First-principles data

Within DD-r2SCAN, a Tc dopant on an Al site in α-Al<sub>2</sub>O<sub>3</sub> (lowest formation energy configuration for each q) (remark: the supercell may bias an open shell's anisotropy; not checked against measurements) is found to have a rate of change of the formation energy with equibiaxial tensile strain in (001), charge +1, Fermi level at the top of the valence band of -109 meV/% and a slope of defect formation energy vs. tensile strain, uniaxial stress along [100], charge +1, Fermi level at the valence band edge of -39 meV/%.
A B dopant on a Mg site paired with a Li dopant on a Mg site in periclase (MgO) (lowest formation energy configuration for each q) was studied in HSEsol (remark: the supercell may bias an open shell's anisotropy; not checked against measurements), where its minimum dE_f/dε over defect orientations for biaxial tensile strain in the (001) plane, q = -1, E<sub>F</sub> at the VBM equals -25 meV/%, its largest (most positive) strain derivative of the formation energy among defect orientations, (001) biaxial tension, charge state -1, Fermi level at the valence band maximum equals 7 meV/%, its dE_f/dε for uniaxial stress ∥ [110] (ε > 0 in tension, q = -1, E<sub>F</sub> = E<sub>VBM</sub>, min. over orientations) equals -45 meV/% and its strain coefficient of the formation energy (tension positive) for uniaxial loading along [110] with free lateral relaxation, most positive over orientations, charge -1, Fermi level at E<sub>V</sub> equals 43 meV/%.
Within hybrid DFT (HSE06), N on O's site next to a vacancy of O in rhombohedral LaAlO3 in R-3c (in its lowest form at each charge) (remark: rough, as the host's stress is far from linear; the supercell may bias an open shell's anisotropy; not checked against measurements) is found to have a rate of change of formation energy with (001) in-plane biaxial tensile strain at charge 0 of -13 meV/%, a dE_f/dε for uniaxial stress ∥ [100] (ε > 0 in tension, q = 0, min. over orientations) of -61 meV/% and a highest slope of formation energy vs. tensile strain among defect orientations, uniaxial stress along [100], charge 0 of 48 meV/%.
Within DD-r2SCAN, W on Hf's site next to Y on Hf's site in monoclinic HfO2 in P21/c (in its lowest form at each charge) (remark: the supercell may bias an open shell's anisotropy; not checked against measurements) is found to have a rate of change of formation energy with (001) in-plane biaxial tensile strain at charge 0 of -35 meV/% and a dE_f/dε (uniaxial stress ∥ [100], tensile ε > 0, q = 0) of -16 meV/%.